DFT results

## Mn6AlSi in P4/mmm
r2SCAN results
reflectance (450 nm): 47 %
reflectance (550 nm): 52 %
reflectance (633 nm): 54 %
reflectance (650 nm): 55 %

## Mg3Ag3Al2 in Immm
r2SCAN results
reflectance (450 nm): 78 %
reflectance (550 nm): 81 %
reflectance (633 nm): 81 %
reflectance (650 nm): 82 %